[DFT (r2SCAN)] amorphous In-Ga-Zn oxide (In:Ga:Zn = 3:2:1), In atom (bonded to 6 O; 2.63 Å from the defect) at interstitial H (charge +1; as a hydroxyl; nearest metals Ga at 2.4 Å, In at 2.6 Å, Ga at 2.7 Å, Ga at 3.1 Å and Ga at 3.2 Å) (remark: such values missed their lab check, which had only other elements; a learned potential made the glass; includes a lasting rearrangement of the glass): quadrupole coupling C_Q of ¹¹⁵In = 121 MHz, field-gradient asymmetry η = 0.69
[r2SCAN with semicore states] amorphous In-Zn oxide (In:Zn = 2:1), In atom (bonded to 5 O at 2.09 to 2.32 Å), defect-free, quenched sample 3 (remark: such values missed their lab check, which had only other elements; a learned potential made the glass): quadrupole coupling C_Q of ¹¹⁵In = 478 MHz
[LAK on r2SCAN geometries] a-InGaO (In:Ga = 1:2), In atom (bonded to 6 O; to 5 O without the defect; 2.85 Å from the defect) at an O vacancy (charge +2; the missing O was bonded to 3 In and 1 Ga; nearest metals In at 2.3 Å, In at 2.3 Å, Ga at 2.5 Å, In at 2.9 Å and Ga at 3.6 Å) (remark: such values missed their lab check, which had only other elements; a learned potential made the glass; includes a lasting rearrangement of the glass): quadrupole coupling C_Q of ¹¹⁵In = 223 MHz
[LAK on r2SCAN geometries] a-InZnO (In:Zn = 1:2), In atom (bonded to 6 O at 2.08 to 2.25 Å), pristine structure from quench run 5 (remark: such values missed their lab check, which had only other elements; a learned potential made the glass): quadrupole coupling C_Q of ¹¹⁵In = -154 MHz